Simulation summary

Ir(111) on TiO2-terminated cubic perovskite-type BaTiO3(001)
functional: r2SCAN+rVV10 with HSE06 band edges
E_c − E_F at the interface: 0.296 eV

Dy/AlGaSb2(001)
functional: r2SCAN with HSE06 band edges
remark: this method failed a lab check: a barrier's change between two contacts on one III–V crystal; this method failed a lab check: a barrier's change between two nitrides or other such compounds on Si or Ge; 4f levels left out
E_c − E_F at the interface: -0.00710 eV
E_F − E_v at the interface: 0.855 eV

PtGe/Si(110)
functional: r2SCAN with HSE06 band edges
E_c − E_F at the interface: 0.719 eV
E_F − E_v at the interface: 0.400 eV

Au/SiGe(001)
functional: r2SCAN with HSE06 band edges
E_c − E_F at the interface: 0.852 eV
E_F − E_v at the interface: 0.183 eV

P63/mmc Ti(0001) on P63/mmc GaS(0001)
functional: r2SCAN+rVV10 with HSE06 band edges
remark: this method failed a lab check: a barrier's change between two metals on one substrate
E_c − E_F at the interface: 1.41 eV
E_F − E_v at the interface: 0.870 eV

HfSi2/SiGe(110)
functional: r2SCAN with HSE06 band edges
E_c − E_F at the interface: 0.589 eV
E_F − E_v at the interface: 0.445 eV

cubic TaC(100) on top of orthorhombic BaB2Se6(001)
functional: r2SCAN+rVV10 with HSE06 band edges
remark: this method failed a lab check: a barrier's change between two metals on one substrate
E_c − E_F at the interface: 0.519 eV
E_F − E_v at the interface: 2.07 eV

Ir(001) on calcite-type MgCO3(10−14)
functional: r2SCAN+rVV10 with HSE06 band edges
E_c − E_F at the interface: 3.22 eV

monolayer MoTe2 on Rh(111)
functional: r2SCAN+rVV10 with HSE06 band edges
remark: this method failed a lab check: a barrier's change between two contacts, against spectra
E_c − E_F at the interface: 0.802 eV
E_F − E_v at the interface: 0.574 eV

cubic TiN(100) on top of cubic SrS(100)
functional: r2SCAN+rVV10 with HSE06 band edges
remark: this method failed a lab check: a barrier's change between two metals on one substrate
E_c − E_F at the interface: 0.266 eV
E_F − E_v at the interface: 3.15 eV

cubic SrTl(100) on top of cubic SrO(100)
functional: r2SCAN+rVV10 with HSE06 band edges
remark: this method failed a lab check: a barrier's change between two metals on one substrate
E_c − E_F at the interface: 2.04 eV
E_F − E_v at the interface: 2.73 eV

monolayer α-In2Se3 (tetrahedral In down) contacted by 1T-TaS2
functional: r2SCAN+rVV10 with HSE06 band edges
remark: this method failed a lab check: a barrier's change between two contacts, against spectra
E_c − E_F at the interface: 1.16 eV
E_F − E_v at the interface: 0.380 eV

cubic TaC(100) on top of cubic NaBr(100)
functional: r2SCAN+rVV10 with HSE06 band edges
remark: this method failed a lab check: a barrier's change between two metals on one substrate
E_c − E_F at the interface: 1.75 eV
E_F − E_v at the interface: 3.59 eV

rhombohedral HgIn(11-20) on top of cubic BP(110), fit 2
functional: r2SCAN+rVV10 with HSE06 band edges
remark: this method failed a lab check: a barrier's change between two metals on one substrate
E_c − E_F at the interface: 1.41 eV
E_F − E_v at the interface: 0.537 eV

cubic MgAg(110) on top of tetragonal ZnF2(110)
functional: r2SCAN+rVV10 with HSE06 band edges
remark: this method failed a lab check: a barrier's change between two metals on one substrate
E_c − E_F at the interface: 0.835 eV
E_F − E_v at the interface: 5.32 eV

I4/mmm In(101) on Pnma SrSnO3(010), fit 3
functional: r2SCAN+rVV10 with HSE06 band edges
remark: this method failed a lab check: a barrier's change between two metals on one substrate
E_c − E_F at the interface: 0.127 eV
E_F − E_v at the interface: 3.45 eV

monolayer α-In2Se3 (tetrahedral In down) contacted by In(101)
functional: r2SCAN+rVV10 with HSE06 band edges
remark: this method failed a lab check: a barrier's change between two contacts, against spectra
E_c − E_F at the interface: 0.180 eV
E_F − E_v at the interface: 1.36 eV

cubic YNi2(100) on top of cubic LiCl(100)
functional: r2SCAN+rVV10 with HSE06 band edges
remark: this method failed a lab check: a barrier's change between two metals on one substrate
E_c − E_F at the interface: 3.21 eV
E_F − E_v at the interface: 4.68 eV

Fm-3m Cu(111) on F-43m GaSb(111)B, fit 3
functional: r2SCAN+rVV10 with HSE06 band edges
remark: this method failed a lab check: a barrier's change between two metals on one substrate
E_c − E_F at the interface: 0.599 eV
E_F − E_v at the interface: 0.0153 eV
observed: Cu on GaSb: Schottky barrier for electrons 0.47 eV (300 K, n-type; average where reported values spread)

Pd/InAs(001)
functional: r2SCAN with HSE06 band edges
remark: this method failed a lab check: a barrier's change between two contacts on one III–V crystal; this method failed a lab check: a barrier's change between two nitrides or other such compounds on Si or Ge
E_c − E_F at the interface: -0.324 eV
E_F − E_v at the interface: 0.574 eV

hexagonal Ti(10-10) on top of rhombohedral Cs2O(0001)
functional: r2SCAN+rVV10 with HSE06 band edges
remark: this method failed a lab check: a barrier's change between two metals on one substrate
E_c − E_F at the interface: 1.69 eV
E_F − E_v at the interface: 0.574 eV

orthorhombic Cu3Al(100) on top of hexagonal AlN(10-10)
functional: r2SCAN+rVV10 with HSE06 band edges
remark: this method failed a lab check: a barrier's change between two metals on one substrate
E_c − E_F at the interface: 2.95 eV
E_F − E_v at the interface: 2.70 eV

cubic TaN(100) on top of SiO2(001) [P41212]
functional: r2SCAN+rVV10 with HSE06 band edges
remark: this method failed a lab check: a barrier's change between two metals on one substrate
E_c − E_F at the interface: 3.15 eV
E_F − E_v at the interface: 4.40 eV

Fm-3m NbC(100) on R-3m RbSmSe2(10-14)
functional: r2SCAN+rVV10 with HSE06 band edges
remark: this method failed a lab check: a barrier's change between two metals on one substrate; 4f levels left out
E_c − E_F at the interface: 0.786 eV
E_F − E_v at the interface: 1.73 eV